{"compound": "2H-MoTe2", "system": "C in an interstitial position", "method": "HSE06", "nearest-neighbor C-Mo distance (charge state +2) [Å]": 2.01}